Compound	Symmetry	Case	Method	Remark	Result
Al3Nb	I4/mmm	titanium incorporated on the niobium sublattice	PBEsol on r2SCAN geometries	not checked against measurements	solution energy of Ti relative to bulk Ti and bulk Nb 0.14 eV
IrSi	Pnma	palladium incorporated on the silicon sublattice, rich limits set by the pure elements or spontaneous vacancies, ignoring other compounds	optB86b-vdW on r2SCAN geometries	not checked against measurements	solution energy of Pd under Ir-rich conditions, relative to bulk Pd 1.57 eV; solution energy of Pd under Si-rich conditions, relative to bulk Pd 2.87 eV
Ta2C	P-3m1	antimony incorporated on the carbon sublattice, rich limits set by the pure elements or spontaneous vacancies, ignoring other compounds	optB86b-vdW on r2SCAN geometries	not checked against measurements	solution energy of Sb under Ta-rich conditions, relative to bulk Sb 6.66 eV; solution energy of Sb under C-rich conditions, relative to bulk Sb 8.65 eV
VN	P-6m2	tantalum incorporated on the vanadium sublattice	RPBE on r2SCAN geometries	not checked against measurements	solution energy of Ta relative to bulk Ta and bulk V 0.44 eV
Ag interstitial in a-Ta2O5	-	charge +1, Fermi level at mid-gap, mean over cells' lowest sites	DFT-r2SCAN	not checked against measurements; a learned potential made the glass; the glass settled further in some cells	incorporation energy with respect to bulk Ag 0.20 eV; E_sol (ref. free Ag atom) -2.67 eV
TiC	Fm-3m	Be on Ti's site	PBEsol on r2SCAN geometries	not checked against measurements	solution energy of Be relative to bulk Be and bulk Ti 5.06 eV
AlV2C	P63/mmc	potassium incorporated on the aluminum sublattice	RPBE on r2SCAN geometries	not checked against measurements	solution energy of K relative to bulk K and bulk Al 5.97 eV
HfC	Fm-3m	W on Hf's site	PBEsol on r2SCAN geometries	not checked against measurements	solution energy of W relative to bulk W and bulk Hf 1.74 eV
glassy In2O3	-	one H2O molecule, at one cell's lowest site, centred 2.3 Å from the nearest atom of the undisturbed glass, closest contact H to O 1.50 Å	r2SCAN on r2SCAN+rVV10 geometries	not checked against measurements; a learned potential made the glass; for the intact gas, which may also react with the glass; the energy may include a settling of the glass	energy of solution from the gas phase (negative if energetically favourable) -0.99 eV
interstitial Sn in 42% H a-SiC:H	-	charge +1, Fermi level at mid-gap, mean over cells' lowest sites	DFT-r2SCAN	not checked against measurements; the glass is a bond-switching model	incorporation energy with respect to bulk Sn 3.10 eV; E_sol (ref. free Sn atom) -0.03 eV
NiSi2	Fm-3m	one C atom captured by the Si monovacancy, C next to 4 Si, one Ni atom moved from its own site to a site of Si, including the vacancy's formation, C taken from CH4 with release of H2, removed Si referred to the pure element	DFT-r2SCAN	not checked against measurements	E_sol (no ZPE) 4.37 eV; ZPE-corrected solution energy 3.82 eV
Ni3Si	Pm-3m	interstitial Ag	DFT-r2SCAN	not checked against measurements; it pushes an atom of Ni off its site	heat of solution of Ag from bulk silver 5.29 eV
AlMo3	Pm-3n	bismuth incorporated on the aluminum sublattice	PBEsol on r2SCAN geometries	not checked against measurements	solution energy of Bi relative to bulk Bi and bulk Al 2.71 eV
RuTi	Pm-3m	Cd on Ti's site, rich limits set by the pure elements or spontaneous vacancies, ignoring other compounds	DFT-r2SCAN	not checked against measurements; may not be converged with the cell's size	solution energy of Cd under Ru-rich conditions, relative to bulk Cd 0.41 eV; solution energy of Cd under Ti-rich conditions, relative to bulk Cd 2.11 eV
TiSi2	Cmcm	indium in an interstitial position	RPBE on r2SCAN geometries	not checked against measurements; a lower, disordered structure isn't counted; it pushes an atom of Si off its site	heat of solution of In from bulk indium 5.65 eV
glassy GeO2	-	one Ar atom, at one cell's lowest site, centred 2.87 Å from the nearest atom of the undisturbed glass, closest contact Ar to O 2.99 Å	rev-vdW-DF2 on r2SCAN+rVV10 geometries	not checked against measurements; a learned potential made the glass	energy of solution from the gas phase (negative if energetically favourable) -0.16 eV